First-principles data

N6Nb4TaV (No. 123), at 10 GPa
functional: MACE-MPA-0 (machine-learned potential)
V/N: 10 Å^3/atom

Cd2Pb6S3Se5 (No. 6)
functional: r2SCAN
unit cell dimension a: 7.316 Å
b: 4.225 Å
unit-cell parameter c: 14.04 Å
ρ_calc: 7.613 g/cc
⟨dNN⟩: 2.936 Å
conventional unit cell angle β: 100.1 deg